Computed values

formula  space group  case  method  remark  result
α-quartz silica  -  Cu(i) migration, q = +1  CCSD(T) embedded in RPA+  In this method r2SCAN's two structures are level within 0.03 eV, so they probably aren't its own minimum and saddle, and its own barrier may be higher; this method missed its lab check  migration barrier (along [0 0 1]) 0.01 eV
tetragonal tin monoxide  No. 129  Cl–vacancy pair moving on the O sublattice, q = +1  DFT (r2SCAN)  -  migration barrier (within the (0 0 1) plane) 1.34 eV; top of the highest hop in which the guest moves 0.52 eV; upper bound on the migration barrier (in all three dimensions) 2.76 eV
wurtzite zinc oxide  -  B(i) migration, q = +3  DFT (r2SCAN)  this method missed its lab check  migration barrier (within the (0 0 1) plane) 1.18 eV
rhombohedral yttrium oxyfluoride  No. 166  Be(i) migration, q = +2  hybrid DFT (HSE06)  -  migration barrier (within the (0 0 1) plane) 0.71 eV
BN  F-43m  Sn migration by the vacancy mechanism, zinc-blende, on B's site, paired with a vacancy of B, charge -2  DFT (r2SCAN)  -  migration barrier (in all three dimensions) 4.19 eV
Sm2O2(CN2)  P-3m1  Sm migration by the vacancy mechanism, charge: 3, path: the easiest  HSE06 on a learned potential's paths  -  migration barrier 2.81 eV
GaP  -  Ca migration by the interstitial mechanism, zinc-blende, charge +2  DFT (r2SCAN)  -  migration barrier (in all three dimensions) 1.56 eV
corundum alumina  No. 167  In–vacancy pair moving on the Al sublattice, q = -3  hybrid DFT (HSE06)  -  migration barrier (in all three dimensions) 2.57 eV; top of the highest hop in which the guest moves 2.48 eV
Ge  Fd-3m  Pd migration by the interstitial mechanism, diamond-cubic, charge 0  DFT (r2SCAN)  -  migration barrier (in all three dimensions) 0.07 eV
wurtzite beryllium oxide  No. 186  F(i) migration, q = +1  hybrid DFT (HSE06)  At the highest saddle the closed shell isn't the lowest electronic state  migration barrier (in all three dimensions) 2.86 eV
zinc blende boron arsenide  -  He(i) migration, q = 0  RPA+ on r²SCAN's orbitals  this method missed its lab check  migration barrier (in all three dimensions) 1.28 eV
bixbyite scandium oxide  No. 206  In(i) migration, q = +3  hybrid DFT (HSE06)  -  migration barrier (in all three dimensions) 1.42 eV
rutile germanium dioxide  No. 136  N(i) migration, q = +1  hybrid DFT (HSE06)  -  migration barrier (in all three dimensions) 0.95 eV
rutile titanium dioxide  -  Au(i) migration, q = +3  RPA+ on r²SCAN's orbitals  The test that the top is a first-order saddle didn't settle; this method missed its lab check  migration barrier (along [0 0 1]) 0.82 eV
β-silicon nitride  No. 176  Au(i) migration, q = -1  hybrid DFT (HSE06)  -  migration barrier (along [0 0 1]) 0.16 eV
In2O3  -  Hf migration by the vacancy mechanism, bixbyite, on In's site, paired with a vacancy of In, charge -2  RPA+ on HSE06's orbitals  r2SCAN's value in the smaller cell, where this and the later corrections are taken, differs from the larger cell's by 0.22 eV; this method missed its lab check  migration barrier (in all three dimensions) 3.10 eV
zircon-type hafnium silicate  -  Al(i) migration, q = +3  RPA+ on r²SCAN's orbitals  this method missed its lab check  migration barrier (along [0 0 1]) 0.57 eV
rock salt magnesium oxide  No. 225  F–vacancy pair moving on the O sublattice, q = +3  hybrid DFT (HSE06)  The guest and the vacancy have formal charges of one sign, so they may repel, and be kept together only by the definition  migration barrier (in all three dimensions) 1.52 eV; top of the highest hop in which the guest moves 1.25 eV
zinc blende ZnSe  -  Pt(i) migration, q = 0  RPA+ on r²SCAN's orbitals  this method missed its lab check  migration barrier (in all three dimensions) 0.66 eV
4H-silicon carbide  No. 186  Sn–vacancy pair moving on the Si sublattice, q = 0, unpaired electrons: 2  DFT (r2SCAN)  -  migration barrier (within the (0 0 1) plane) 5.75 eV; top of the highest hop in which the guest moves 4.53 eV
SrTiO3  -  Be migration by the interstitial mechanism, tetragonal, charge +2  CCSD(T) embedded in RPA+  this method missed its lab check  migration barrier (in all three dimensions) 1.27 eV
ordered crystalline IGZO  -  F(i) migration, q = -1  CCSD(T) embedded in RPA+  this method missed its lab check  migration barrier (along [0 1 0]) 1.07 eV
cuprite cuprous oxide  -  Li(i) migration, q = +1  RPA+ on r²SCAN's orbitals  this method missed its lab check  migration barrier (in all three dimensions) 0.06 eV
hexagonal lanthanum oxide  -  Na(i) migration, q = +1  hybrid DFT (HSE06)  this method missed its lab check  migration barrier (within the (0 0 1) plane) 1.46 eV